Crystal  Space group  Theory  Result
La₂AuZn₁₆  R3m, No. 160  r²SCAN  number of electrons in occupied 5d states per La atom 3.3; band center ε_5d − EF of occupied La states -2.08 eV; number of electrons in occupied 4f states per La atom 0.2; band center ε_4f − EF of occupied La states -1.61 eV; number of electrons in occupied 5d states per Au atom 9.7; band center ε_5d − EF of occupied Au states -5.03 eV
CsNaTiBr₆  P312, No. 149  r2SCAN+rVV10  number of electrons in occupied 5p states per Cs atom 6.0; VBM-referenced center of mass of the occupied Cs 5p partial DOS -6.61 eV; number of electrons in occupied 3d states per Ti atom 2.5; number of electrons in occupied 4p states per Br atom 5.5; VBM-referenced center of mass of the occupied Br 4p partial DOS -1.25 eV
Na₃Y₂ScTe₆  C2/m, No. 12  r2SCAN+rVV10  number of electrons in occupied 4d states per Y atom 1.8; number of electrons in occupied 3d states per Sc atom 1.6; VBM-referenced center of mass of the occupied Sc 3d partial DOS -2.04 eV; number of electrons in occupied 5s states per Te atom 1.7; VBM-referenced center of mass of the occupied Te 5s partial DOS -10.41 eV; number of electrons in occupied 5p states per Te atom 4.8
PtZnAl  Cmcm, No. 63  r²SCAN  number of electrons in occupied 5d states per Pt atom 9.2; band center ε_5d − EF of occupied Pt states -3.99 eV; number of electrons in occupied 3d states per Zn atom 10; band center ε_3d − EF of occupied Zn states -7.84 eV; number of electrons in occupied 3p states per Al atom 2.5; band center ε_3p − EF of occupied Al states -4.17 eV
ZrAu6Ga  C2/m  r²SCAN  number of electrons in occupied 4p states per Ga atom 2.5; band center ε_4p − EF of occupied Ga states -4.16 eV
triplite LiCu(SO₄)F  -  r2SCAN+U  number of electrons in occupied 3d states per Cu atom 9.1; VBM-referenced center of mass of the occupied Cu 3d partial DOS -2.93 eV; number of electrons in occupied 3p states per S atom 1.2; VBM-referenced center of mass of the occupied S 3p partial DOS -6.27 eV; number of electrons in occupied 2p states per O atom 4.9; VBM-referenced center of mass of the occupied O 2p partial DOS -3.04 eV
Pd₆GaGe  P4/mmm, No. 123  r²SCAN  number of electrons in occupied 4d states per Pd atom 9.3; band center ε_4d − EF of occupied Pd states -2.73 eV; number of electrons in occupied 4s states per Ga atom 1.2; band center ε_4s − EF of occupied Ga states -6.37 eV; number of electrons in occupied 4p states per Ga atom 1.9; band center ε_4p − EF of occupied Ga states -3.80 eV
CsSF₅  P2₁/m, No. 11  r²SCAN  number of electrons in occupied 5p states per Cs atom 6.0; VBM-referenced center of mass of the occupied Cs 5p partial DOS -5.57 eV; number of electrons in occupied 3p states per S atom 1.8; VBM-referenced center of mass of the occupied S 3p partial DOS -6.23 eV; number of electrons in occupied 2p states per F atom 5.4; VBM-referenced center of mass of the occupied F 2p partial DOS -3.66 eV
La₆Au₅Ge  Immm, No. 71  r²SCAN  number of electrons in occupied 5d states per La atom 2.2; band center ε_5d − EF of occupied La states -2.43 eV; number of electrons in occupied 4f states per La atom 0.2; band center ε_4f − EF of occupied La states -1.93 eV; number of electrons in occupied 5d states per Au atom 9.6; band center ε_5d − EF of occupied Au states -4.87 eV
TiPd₂Cu₂  C2/m, No. 12  r²SCAN  number of electrons in occupied 3d states per Ti atom 2.8; band center ε_3d − EF of occupied Ti states -2.29 eV; number of electrons in occupied 4d states per Pd atom 9.3; band center ε_4d − EF of occupied Pd states -3.42 eV; number of electrons in occupied 3d states per Cu atom 9.7; band center ε_3d − EF of occupied Cu states -2.81 eV
Sr4AgIn  P21/m  r²SCAN  number of electrons in occupied 4d states per Ag atom 9.9; band center ε_4d − EF of occupied Ag states -4.97 eV; number of electrons in occupied 5s states per In atom 1.7; band center ε_5s − EF of occupied In states -4.96 eV; number of electrons in occupied 5p states per In atom 3.6; band center ε_5p − EF of occupied In states -0.85 eV
La₂YFeSn  P4/mmm, No. 123  r²SCAN  number of electrons in occupied 3d states per Fe atom 7.0; band center ε_3d − EF of occupied Fe states -1.67 eV; number of electrons in occupied 5s states per Sn atom 1.4; band center ε_5s − EF of occupied Sn states -6.76 eV; number of electrons in occupied 5p states per Sn atom 3.2; band center ε_5p − EF of occupied Sn states -1.43 eV